DFT results

Within band alignment in G0W0 (on r²SCAN's bands), the (110) surface of ZnGa2GeN4 in I-42m (against: GaN) is found to have a G0W0 electron affinity of 3.90 eV, a G0W0 conduction band offset relative to GaN of -0.43 eV, a G0W0 valence band offset (hole barrier) from GaN of 0.16 eV and a G0W0 barrier min(Φ_e, Φ_h) for injection from GaN of -0.43 eV.
Within r²SCAN, orthorhombic Mo₂BeB (1 0 0) in Amm2, No. 38 is found to have a surface energy γ of 3.64 J m-2.
Within r²SCAN, orthorhombic CuMnHfSe₄ in Imma, No. 74 is found to have a largest atomic magnetic moment of 4.04 μB, a μ_0M of 0.30 T, an absolute spin polarisation at the Fermi level of 96 % and an E(lowest non-FM order) − E(FM) of 29 meV per magnetic atom.
monoclinic Ag₂CuFeO₄ in C2/m, No. 12 was studied in r²SCAN+U, where its cell volume per atom equals 12.4 Å³ per atom.